First-principles data

compound; space group; theory; mean atoms-in-molecules (AIM) charge on Zr [e]; mean atoms-in-molecules (AIM) charge on Ti [e]; mean atoms-in-molecules (AIM) charge on Rh [e]
ZrTi2Rh; Immm; r2SCAN; 0.92; 0.62; -2.16